Formula & Theory & log10 of the hole concentration in cm⁻³ & log10 of the compensating charge density in cm⁻³ & Chemical potential excess over saturation [eV] \\
\hline
P-doped (10^18.8 cm⁻³) ZnTe alloyed with 10% CdTe and grown at 1000 °C with an anion share of 0.1 & our DFT code (r²SCAN) & 18.80 & 14.14 & -0.860 \\
CuGaSe₂ with 10^18.8 lithium dopant atoms per cubic centimetre, synthesized at 650 °C with the anion share set to 1 and the copper share to 0.75 & VASP (PBEsol) & 20.94 & 19.49 & -0.573 \\